Au6CaZn [No. 123] by DFT (r2SCAN) -> colour CIELAB (L*) 84, colour CIELAB (a*) 1, colour CIELAB (b*) 12, colour CIELAB (C*) 12
InPaPd6 [No. 123] by DFT (r2SCAN) -> electrons per atom (filled shells, Pa 6d) 3.1, band centre from the Fermi level (filled shells, Pa 6d) -3.96 eV, electrons per atom (filled shells, Pa 5f) 1.6, band centre from the Fermi level (filled shells, Pa 5f) -2.77 eV, electrons per atom (filled shells, Pd 4d) 9.2, band centre from the Fermi level (filled shells, Pd 4d) -3.50 eV
HgZn2NpO6 [P-1] by DFT (r2SCAN) -> sizes of spin moments (with spin-orbit coupling, Np) 0.88 μB
Na4O6SbSc [No. 5] by DFT (r2SCAN) -> electron mass (at 10° from a) 0.44 m_e, electron mass (along b) 0.45 m_e, electron mass (at 10° from the normal to the ab plane) 0.63 m_e
MoNi3Pt4 [No. 139] by DFT (r2SCAN) -> volume 13.6 Å³ per atom
MgZnS2 [Cm] by DFT (r2SCAN) -> elastic constant (C46) 8.9 GPa
ordered CsTe0.5S1.5 [No. 14] by r2SCAN+rVV10 -> volume 36.3 Å³ per atom
Ga3Sc2Si2 [No. 12] by DFT (r2SCAN) -> bulk modulus 93 GPa